{"compound": "lithium calcium technetium hydride LiCa₂TcH₆", "space_group": "Fm3̄m", "system": "point defect Oᵢ⁰, 40-atom cell", "method": "DD-RSH-CAM", "computed largest gap near E_F [eV]": 3.896, "computed energy separation between the highest filled and lowest empty states [eV]": 3.896}
{"compound": "chalcopyrite ZnSiN₂", "system": "point defect Cu_Zn, 1 in 10", "method": "DD-r2SCANH", "remark": "doubtful", "computed largest gap near E_F [eV]": 3.203}